First-principles data

At the r2SCAN level, LuSbO3 (R3m) shows a highest zone-centre vibration of the computed cell of 722.4 cm⁻¹.
In experiments on FeF3 (R-3c), the ordered moment is 4.45 μB (rhombohedral, for Fe, neutron diffraction). According to HISS, alpha-iron(III) fluoride (remark: not the ground state) has a highest zone-centre vibration of the computed cell of 676.6 cm⁻¹ and a largest spin moment on one atom of 4.366 μB.
At the r2SCAN level, Sr2MnHgO2Se2 (No. 8) shows a highest zone-centre vibration of the computed cell of 590.5 cm⁻¹ and a largest spin moment on one atom of 3.899 μB.
According to r2SCAN, zirconium(IV) nitride (No. 12) has a highest zone-centre vibration of the computed cell of 736.7 cm⁻¹.
According to MACE-MPA-0 (machine-learned potential), pyrite-type germanium dioxide has a highest zone-centre vibration of the computed cell of 641.4 cm⁻¹.
At the HSE06 level, MgK2ZnH5F (No. 107) shows a highest zone-centre vibration of the computed cell of 1407 cm⁻¹.
At the PBEsol level, 2H-zinc selenide shows a highest zone-centre vibration of the computed cell of 225.1 cm⁻¹.
According to PBEsol, Ti2HgIBr3 (No. 8) has a highest zone-centre vibration of the computed cell of 319.4 cm⁻¹ and an energy of mixing from Ti2HgBr4 and Ti2HgI4 in the C2/m structure of 8.251 meV/atom.
At the PET-OMAD-S (machine-learned potential) level, SrHg2 (No. 65) (remark: doubtful: the cell's symmetry or starting geometry may have kept it from a lower structure) shows a highest zone-centre vibration of the computed cell of 133.4 cm⁻¹.
At the MACE-MPA-0 (machine-learned potential) level, TaGaB (No. 11) shows a highest zone-centre vibration of the computed cell of 745.6 cm⁻¹.
At the r2SCAN level, Mg2CdZnS4 (No. 38) shows a highest zone-centre vibration of the computed cell of 362.1 cm⁻¹.
According to r2SCAN, ordered FeAl0.5Ga1.5 (No. 5) has a highest zone-centre vibration of the computed cell of 352.5 cm⁻¹ and a largest spin moment on one atom of 2.087 μB.
At the HSE06 level, Cs2SnPbSb2 (No. 6) shows a highest zone-centre vibration of the computed cell of 158.5 cm⁻¹ and an energy of mixing from CsSnSb and CsPbSb in the P3m1 structure of 1.065 meV/atom.
At the r2SCAN level, NaAlHfPbO6 (No. 146) shows a highest zone-centre vibration of the computed cell of 733.0 cm⁻¹ and an energy of mixing from NaAlPb2O6 and NaAlHf2O6 in the R3 structure of 6.948 meV/atom.
At the WC level, Cs2CuAgPo2 (P-4m2) shows a highest zone-centre vibration of the computed cell of 119.6 cm⁻¹.
According to GFN1-xTB (tight binding), InGa2BAs3P (Cm) has a highest zone-centre vibration of the computed cell of 570.6 cm⁻¹ and an energy of mixing from InGa2BAs4 and InGa2BP4 in the Cm structure of -3.148 meV/atom.